First-principles data

## CaMg₆ZnO₈ (P4/mmm), neutral O vacancy defect (Vac_O) (next to 2 Ca, 2 Mg and 2 Zn), 32-atom cell
DFT-r2SCAN results
mean outward shift of the defect site's first shell of neighbours: -0.012 Å
largest shift of a host atom: 0.084 Å